Computed values

r2SCAN ΔSCF on r2SCAN+rVV10 geometries gives a C atom (in C8H11O2Si; bonded to 2 C and Si) of reacted SiPh(OMe)3 (split into C8H11O2Si (on O) and CH3O (on Si)) on dried non-crystalline SiO2 with strained, surface-exposed Si and free OH at an areal density of 1.4 nm⁻² (coverage 0.69 per nm²) (remark: not checked against measurements; one small patch, and a learned potential made the glass; the surface is metastable, as it has a lower form; other products may be lower) a core-level C 1s binding-energy shift (relative to C bonded to 2 C and Si in gaseous SiPh(OMe)3) of -0.57 eV, an initial-state part of the C 1s shift (relative to C bonded to 2 C and Si in gaseous SiPh(OMe)3) of -0.06 eV and a final-state (screening) part of the C 1s shift (relative to C bonded to 2 C and Si in gaseous SiPh(OMe)3) of -0.51 eV.